{"compound": "gas-phase dissociative ionization e⁻ + MoO2(NEtMe) → MoO2 + NEtMe⁺ (rearranged) + 2 e⁻", "method": "ωB97M-V//ωB97X-D3(BJ)", "remark": "not checked against measurements", "thermochemical threshold energy at 0 K [eV]": 9.02}
{"compound": "gas-phase dissociative ionization e⁻ + Ru(EtCp)(CO)2 → Ru(CO)2⁺ + EtCp + 2 e⁻", "method": "ωB97M-V//ωB97X-D3(BJ)", "remark": "not checked against measurements", "thermochemical threshold energy at 0 K [eV]": 11.38}
{"compound": "gas-phase Br⁺ formation via e⁻ + ZrBr → Zr + Br⁺ + 2e⁻", "method": "r2SCAN-D4//ωB97X-D3(BJ)", "remark": "not checked against measurements; includes a large, rough spin-orbit shift; a ground state's spin is unsure; an atom's spin-orbit lowering may be too small", "thermochemical threshold energy at 0 K [eV]": 16.28}
{"compound": "the gas-phase dissociative electron attachment e⁻ + Ti(iPr)Cl3 → Ti(iPr)Cl2⁻ (rearranged) + Cl", "method": "PBE0-D3(BJ)//ωB97X-D3(BJ)", "remark": "not checked against measurements", "thermochemical threshold energy at 0 K [eV]": 2.83}
{"compound": "dissociative attachment of a free electron to SiH(SiH3)2 (gas phase, products Si(SiH3)2⁻ and H)", "method": "ωB97M-V//ωB97X-D3(BJ)", "remark": "not checked against measurements", "thermochemical threshold energy at 0 K [eV]": 1.00}
{"compound": "process e⁻ + Ag(N2) → Ag⁻ + N2 (DEA, gas phase)", "method": "ωB97M-V//ωB97X-D3(BJ)", "remark": "not checked against measurements", "thermochemical threshold energy at 0 K [eV]": -1.09}
{"compound": "loss of F⁻ from C5F10O on gas-phase electron attachment to leave neutral (CF3)2CFC(O)CF2", "system": "parent molecule: perfluoro(3-methyl-2-butanone)", "method": "r2SCAN-D4//ωB97X-D3(BJ)", "remark": "not checked against measurements", "thermochemical threshold energy at 0 K [eV]": 1.27}
{"compound": "dissociative attachment of a free electron to SiCl2(SH) (gas phase, products SiCl(SH)⁻ and Cl)", "method": "CCSD(T)//ωB97X-D3(BJ)", "remark": "not checked against measurements", "thermochemical threshold energy at 0 K [eV]": 1.80}
{"compound": "gas-phase ion-pair formation e⁻ + PGMEA → CH3OCH2CH(CH3)OCO⁺ (as loosely held pieces) + CH3⁻ + e⁻", "system": "parent molecule: 1-methoxy-2-propyl acetate", "method": "r2SCAN-D4//ωB97X-D3(BJ)", "remark": "not checked against measurements", "thermochemical threshold energy at 0 K [eV]": 9.78}
{"compound": "NH2⁻ formation from ZnF(NH2) by gas-phase DEA with loss of neutral ZnF", "method": "CCSD(T)//ωB97X-D3(BJ)", "remark": "not checked against measurements", "thermochemical threshold energy at 0 K [eV]": 2.90}
{"compound": "gas-phase DEA channel Ni(PF3)2 + e⁻ → Ni(PF3)⁻ + PF3", "method": "B2GP-PLYP-D3(BJ)//ωB97X-D3(BJ)", "remark": "not checked against measurements", "thermochemical threshold energy at 0 K [eV]": 0.78}
{"compound": "gas-phase ion-pair formation e⁻ + NHEt → NEt⁺ (rearranged) + H⁻ + e⁻", "system": "parent molecule: ethylaminyl radical", "method": "PBE0-D3(BJ)//ωB97X-D3(BJ)", "remark": "not checked against measurements", "thermochemical threshold energy at 0 K [eV]": 9.87}
{"compound": "the gas-phase dissociative ionization e⁻ + HMe-amd → CH3NHC(CH3)NCH2 + H⁺ + 2 e⁻", "system": "parent molecule: N,N'-dimethylacetamidine", "method": "r2SCAN-D4//ωB97X-D3(BJ)", "thermochemical threshold energy at 0 K [eV]": 17.02}
{"compound": "SiClI2⁺ + I + 2e⁻ channel in electron ionization of gaseous SiClI3", "method": "r2SCAN-D4//ωB97X-D3(BJ)", "remark": "not checked against measurements", "thermochemical threshold energy at 0 K [eV]": 10.24}
{"compound": "the gas-phase dissociative ionization e⁻ + AlEtCl2 → AlCl2 + C2H5⁺ + 2 e⁻", "method": "PBE0-D3(BJ)//ωB97X-D3(BJ)", "remark": "not checked against measurements", "thermochemical threshold energy at 0 K [eV]": 11.34}
{"compound": "gas-phase ion-pair formation e⁻ + BEt3 → BEt2⁺ + C2H5⁻ + e⁻", "method": "B2GP-PLYP-D3(BJ)//ωB97X-D3(BJ)", "remark": "not checked against measurements", "thermochemical threshold energy at 0 K [eV]": 10.33}
{"compound": "gas-phase dissociative electron attachment e⁻ + RhCp(NCMe) → Rh(NCMe)⁻ + Cp", "system": "NCMe: acetonitrile", "method": "B2GP-PLYP-D3(BJ)//ωB97X-D3(BJ)", "remark": "not checked against measurements; a ground state's spin is unsure; an electronic state is unsure", "thermochemical threshold energy at 0 K [eV]": 2.68}
{"compound": "loss of H⁻ from RuH(PF3)3 on gas-phase electron attachment to leave neutral Ru(PF3)3", "method": "r2SCAN-D4//ωB97X-D3(BJ)", "remark": "not checked against measurements; a ground state's spin is unsure", "thermochemical threshold energy at 0 K [eV]": 2.13}
{"compound": "gas-phase dissociative electron attachment e⁻ + Pd(acac) → Pd⁻ + acac", "system": "acac: acetylacetonato", "method": "ωB97M-V//ωB97X-D3(BJ)", "remark": "not checked against measurements", "thermochemical threshold energy at 0 K [eV]": 2.18}
{"compound": "gas-phase dissociative electron attachment e⁻ + La(iPrCp)2 → La(iPrCp)⁻ + iPrCp", "method": "r2SCAN-D4//ωB97X-D3(BJ)", "remark": "not checked against measurements", "thermochemical threshold energy at 0 K [eV]": 3.40}
{"compound": "the gas-phase dissociative electron attachment e⁻ + SiCl3(OSiH3) → SiCl2(OSiH3) + Cl⁻", "method": "ωB97M-V//ωB97X-D3(BJ)", "remark": "not checked against measurements", "thermochemical threshold energy at 0 K [eV]": 1.31}
{"compound": "gas-phase dissociative ionization e⁻ + InMe3(SMe2) → InMe2(SMe2) + CH3⁺ + 2 e⁻", "method": "ωB97M-V//ωB97X-D3(BJ)", "remark": "not checked against measurements", "thermochemical threshold energy at 0 K [eV]": 12.57}
{"compound": "gas-phase ion-pair formation e⁻ + GeMe3(OiPr) → GeMe2(OiPr)⁺ + CH3⁻ + e⁻", "method": "B2GP-PLYP-D3(BJ)//ωB97X-D3(BJ)", "remark": "not checked against measurements", "thermochemical threshold energy at 0 K [eV]": 9.53}
{"compound": "gas-phase ion-pair formation e⁻ + InEt(hmds) → In(hmds)⁻ + C2H5⁺ + e⁻", "system": "hmds: bis(trimethylsilyl)amido", "method": "ωB97M-V//ωB97X-D3(BJ)", "remark": "not checked against measurements", "thermochemical threshold energy at 0 K [eV]": 8.23}
{"compound": "gas-phase ion-pair formation e⁻ + GeMe3(O2CH) → GeMe2(O2CH)⁺ + CH3⁻ + e⁻", "method": "B2GP-PLYP-D3(BJ)//ωB97X-D3(BJ)", "remark": "not checked against measurements", "thermochemical threshold energy at 0 K [eV]": 9.55}
{"compound": "gas-phase dissociative electron attachment e⁻ + allyl → C2H3⁻ + CH2", "system": "parent molecule: allyl radical", "method": "CCSD(T)//ωB97X-D3(BJ)", "remark": "not checked against measurements", "thermochemical threshold energy at 0 K [eV]": 4.59}
{"compound": "the gas-phase dissociative electron attachment e⁻ + Sb(SiMe3)2 → Sb(SiMe3) + SiMe3⁻", "method": "ωB97M-V//ωB97X-D3(BJ)", "remark": "not checked against measurements", "thermochemical threshold energy at 0 K [eV]": 1.66}
{"compound": "dissociative attachment of a free electron to SiOF(OH) (gas phase, products SiF(OH)⁻ and O)", "method": "ωB97M-V//ωB97X-D3(BJ)", "remark": "not checked against measurements", "thermochemical threshold energy at 0 K [eV]": 5.50}
{"compound": "the gas-phase dissociative ionization e⁻ + i-C3F7 → CF3CCF3 + F⁺ + 2 e⁻", "system": "parent molecule: heptafluoroisopropyl radical", "method": "r2SCAN-D4//ωB97X-D3(BJ)", "remark": "not checked against measurements", "thermochemical threshold energy at 0 K [eV]": 22.59}
{"compound": "gas-phase dissociative ionization e⁻ + Ge2 → Ge⁺ + Ge + 2 e⁻", "system": "parent molecule: digermanium", "method": "ωB97M-V//ωB97X-D3(BJ)", "remark": "not checked against measurements; an atom's spin-orbit lowering may be too small", "thermochemical threshold energy at 0 K [eV]": 10.25}
{"compound": "gas-phase electron-impact dissociative ionization MoHF2 + e⁻ → H⁺ + MoF2 + 2e⁻", "method": "ωB97M-V//ωB97X-D3(BJ)", "remark": "not checked against measurements", "thermochemical threshold energy at 0 K [eV]": 16.16}
{"compound": "gas-phase ion-pair formation e⁻ + SiF4(NHMe2) → SiF4⁻ + HNMe2⁺ + e⁻", "method": "r2SCAN-D4//ωB97X-D3(BJ)", "remark": "not checked against measurements", "thermochemical threshold energy at 0 K [eV]": 8.72}